Simulation summary

| formula | space group | case | method | remark | result |
|---|---|---|---|---|---|
| PdAuNiSn2 | P3m1 | under biaxial strain of +1% in the (10-10) plane, other dimensions fixed | LDA (VWN) | - | DOS near EF (about ±0.2 eV) 0.418 states/eV per atom |
| YRh3Ga2 | P6/mmm | - | HISS+SOC | doubtful | DOS near EF (about ±0.2 eV) 0.387 states/eV per atom |
| PdAl | P213 | +0.75% shear strain between [110] and [001] | r2SCAN meta-GGA | - | DOS near EF (about ±0.2 eV) 0.255 states/eV per atom; E_strained − E_unstrained 0.180 meV atom⁻¹; shear stress 0.542 GPa |
| LaYGa2 | Amm2 | - | HSE06 hybrid DFT | - | DOS near EF (about ±0.2 eV) 0.472 states/eV per atom; average Fermi velocity 3.111 10⁵ m/s |
| TaZrCrRu | P4mm | on the lattice of TaNbCrRu | DFT-LDA | - | DOS near EF (about ±0.2 eV) 0.797 states/eV per atom; average Fermi velocity 3.610 10⁵ m/s; degree of spin polarisation around EF -1.95 %; maximum spin magnetic moment on a single atom 0.305 Bohr magnetons |
| V2Zn5Pt | C222 | - | HSE12s | doubtful: the cell isn't fully relaxed | DOS near EF (about ±0.2 eV) 0.273 states/eV per atom; degree of spin polarisation around EF -8.38 %; maximum spin magnetic moment on a single atom 2.517 Bohr magnetons |
| BaIr2P2 | I4/mmm | on the lattice of BaIr2As2 | DFT (PBEsol) | - | DOS near EF (about ±0.2 eV) 0.541 states/eV per atom; ħω_p (directional average) 4.161 eV; intraband plasma frequency ωp (E ∥ ab) 4.171 eV; intraband plasma energy for polarisation parallel to the c axis 4.143 eV; direction-averaged resistivity scaling figure of merit (ρ0λ) 15.29 10⁻¹⁶ Ω m²; ab-plane ρ × λ 15.38 10⁻¹⁶ Ω m² |
| RuRh4Al5 | P4/mmm | - | HSE06 hybrid DFT | - | DOS near EF (about ±0.2 eV) 0.156 states/eV per atom; G_VRH 128.2 GPa; Young's modulus E in the Hill approximation 321.8 GPa; elastic modulus C11 398.9 GPa; elastic modulus C12 135.9 GPa; elastic modulus C13 122.8 GPa |
| In5N2PAs2 | R3m | (0001) biaxial strain, ε = +0.8% | DFT (PBEsol) | - | DOS near EF (about ±0.2 eV) 0.088 states/eV per atom; E_strained − E_unstrained 1.188 meV atom⁻¹; mean in-plane stress (negative in compression) 1.022 GPa |
| LaCoSi | P4/nmm | - | r²SCAN+SOC | - | DOS near EF (about ±0.2 eV) 0.455 states/eV per atom; maximum spin magnetic moment on a single atom 0.512 Bohr magnetons; maximum absolute local orbital moment 0.010 Bohr magnetons |
| ordered TiTa0.5Nb0.5N2 | I4/mmm | - | r2SCAN meta-GGA | - | DOS near EF (about ±0.2 eV) 0.435 states/eV per atom |
| MoAl2 | Cmmm | on the lattice of TaAl2 | DFT (PBEsol) | - | DOS near EF (about ±0.2 eV) 0.796 states/eV per atom |
| Ca2IrCuC | P4/mmm | - | HSE06 hybrid DFT | - | DOS near EF (about ±0.2 eV) 0.321 states/eV per atom; G_VRH 43.51 GPa; Young's modulus E in the Hill approximation 110.3 GPa; elastic modulus C11 129.2 GPa; elastic modulus C12 16.58 GPa; elastic modulus C13 20.66 GPa |
| Hf3CN | R3m | - | r2SCAN meta-GGA | doubtful: the average over energy may be far from the value at the Fermi level itself, and can even change the other way | DOS near EF (about ±0.2 eV) 0.545 states/eV per atom |
| YPtP2 | I-4m2 | - | r2SCAN meta-GGA | - | DOS near EF (about ±0.2 eV) 0.292 states/eV per atom; average Fermi velocity 7.010 10⁵ m/s; ħω_p (directional average) 4.742 eV; intraband plasma frequency ωp (E ∥ ab) 4.615 eV; intraband plasma energy for polarisation parallel to the c axis 4.988 eV; direction-averaged resistivity scaling figure of merit (ρ0λ) 16.61 10⁻¹⁶ Ω m² |
| LaPdSi | I4_1md | +1.5% [110] uniaxial strain | HSE06 hybrid DFT | - | DOS near EF (about ±0.2 eV) 0.458 states/eV per atom; E_strained − E_unstrained 1.463 meV atom⁻¹; uniaxial normal stress (compression negative) 1.355 GPa |
| Ti2Rh | I4/mmm | (100) biaxial strain, ε = -1% | r²SCAN+D3(BJ)-ATM | - | DOS near EF (about ±0.2 eV) 0.426 states/eV per atom; average Fermi velocity 4.389 10⁵ m/s; E_strained − E_unstrained 3.163 meV atom⁻¹; mean in-plane stress (negative in compression) -3.328 GPa |
| Mo3As | Pm-3n | using the Nb3As cell parameters | DFT (PBEsol) | doubtful | DOS near EF (about ±0.2 eV) 0.793 states/eV per atom |
| MgHf2C | R-3m | - | LDA (VWN) | - | DOS near EF (about ±0.2 eV) 0.472 states/eV per atom; average Fermi velocity 3.572 10⁵ m/s |
| NiSiP | F-43m | using the NiAlP cell parameters | r2SCAN meta-GGA | - | DOS near EF (about ±0.2 eV) 0.513 states/eV per atom; average Fermi velocity 5.776 10⁵ m/s; maximum spin magnetic moment on a single atom 0.000 Bohr magnetons; ħω_p (directional average) 6.135 eV; direction-averaged resistivity scaling figure of merit (ρ0λ) 8.461 10⁻¹⁶ Ω m² |
| V6Nb | R-3 | - | DFT (PBEsol) | - | DOS near EF (about ±0.2 eV) 1.573 states/eV per atom; G_VRH 40.29 GPa; Young's modulus E in the Hill approximation 112.9 GPa; elastic modulus C11 242.3 GPa; elastic modulus C12 163.5 GPa; elastic modulus C13 165.8 GPa |
| CaInGe | C2/m | - | mBEEF | - | DOS near EF (about ±0.2 eV) 0.267 states/eV per atom |
| Ag2RuBr6 | Fm-3m | using the K2RuBr6 cell parameters | DFT (PBEsol) | - | DOS near EF (about ±0.2 eV) 0.469 states/eV per atom; degree of spin polarisation around EF -87.10 %; maximum spin magnetic moment on a single atom 1.276 Bohr magnetons |
| TaAgGa | P4/nmm | - | HSE06 hybrid DFT | - | DOS near EF (about ±0.2 eV) 0.359 states/eV per atom |